r2SCAN ΔSCF on r2SCAN+rVV10 geometries predicts that a Zr atom (bonded to 4 Cl, and to 2 As and Ga of the surface) of intact adsorbed ZrCl4 on bare (110) face of GaAs (areal coverage of 0.74 per square nanometer) (remark: its lab check passed, but had no case like this; its calibration, in a metal, may not carry over; less sure, as electrons probably drifted into a level that the hole pulls down; less sure for a transition metal in a compound) has a core-level Zr 3d5/2 binding energy (from the vacuum level of the adsorbate-free surface, calibrated to one measured line) of 187.07 eV.

rev-vdW-DF2 predicts that the band of the Si-O stretch of OH bonded to Si (the lower in wavenumber of 2 such; one mode per cell) at the reacting site after the step O-H* + Mo(NtBu)2(NMe2)2 → O-Mo(NtBu)2(NMe2)* + HNMe2 on hydroxylated α-cristobalite SiO₂(101) (single silanols, 4.9 OH/nm²) (cell area 1.6 nm²) (remark: such values missed their lab check in r2SCAN+rVV10; the product may have lower forms) has a harmonic wavenumber of 877 cm-1.

r2SCAN predicts that non-polar orthorhombic (Pbcn) HfO2 with Ca on 3.12% of the cation sites and W on 3.12% of the cation sites (stress-free, one quasi-random Hf30CaWO64 cell) (remark: not checked against measurements) has a shortest edge of the pseudocubic cell of 4.906 Å, a middle edge of the pseudocubic cell of 5.229 Å and a longest edge of the pseudocubic cell of 5.750 Å.

rev-vdW-DF2 gives the reaction Ru(Me-amd)2* + O* → Ru(CH3NC(CH3)NCH2)(Me-amd)* + OH* on Ru(10-15) (Me-amd: N,N'-dimethylacetamidinate) (remark: this method missed its lab check; the barrier may be far too high, as the path may not begin at the reactant's lowest pose) an activation barrier from the separately adsorbed reactants of 1.76 eV.

r2SCAN ΔSCF on r2SCAN+rVV10 geometries predicts that a surface Hf atom (bonded to 6 O; 0.8 Å below the adsorbate-free surface's top heavy atom) beside intact adsorbed SiMe3(NHSiMe3) on pristine monoclinic HfO₂(001) (areal coverage of 0.95 per square nanometer) (remark: its lab check passed, but had no case like this; the surface is metastable, as it has a lower form; at best metastable, as a reacted form is lower; a bond of the surface opens; less sure for a transition metal in a compound) has a core-level Hf 4f7/2 binding-energy shift (relative to the substrate's own line) of -0.25 eV, an initial-state part of the Hf 4f7/2 shift (relative to the substrate's own line) of -0.38 eV and a final-state (screening) part of the Hf 4f7/2 shift (relative to the substrate's own line) of 0.13 eV.

PW6B95-D3(BJ) on a saddle from the learned potential OrbMol-v2 gives the gas-phase silylation HfF4 + Si2Cl6 → Hf(SiCl3)F3 + SiCl3F (remark: not checked against measurements; DFT didn't confirm this saddle) a transition-state electronic energy relative to the separated reactants (singlet path) of 115.9 kJ/mol.

HSE06 on r2SCAN+rVV10 geometries predicts that Hf₀.₅Zr₀.₅O₂ with the monoclinic P21/c structure and dual cation substitution by Ca (6.25%) and Ta (12.5%) (unstressed, disorder represented by a single Hf₁₃Zr₁₃Ta₄Ca₂O₆₄ quasirandom cell) (remark: not checked against measurements) has a theoretical band gap (counting any defect levels) of 5.2 eV.

transition-state theory on r2SCAN+rVV10 predicts that the reaction Si-O + NH3 → Si-NH2 + H-O of one molecule with one Si-O bond in ZrSiO₄ glass (at a representative 1.68 Å Si–O bond, with the attacked Si coordinated by 4 O, and the leaving O by 2 Si and 1 Zr at 87° and 123° to that bond) (remark: not checked against measurements; a learned potential made the glass; other bonds change too; the highest of 3 saddles; includes the molecule's move from another atom, where it may react more easily; rough, as the saddle's unstable mode wasn't resolved; a higher saddle may lie on the way; no tunnelling or back reaction) has a log10 of the prefactor in s⁻¹ (including the zero-point term, 25 °C) of 12.9, a log10 of the prefactor in s⁻¹ (including the zero-point term, 400 °C) of 12.7 and a log10 of the prefactor in s⁻¹ (including the zero-point term, 900 °C) of 12.7.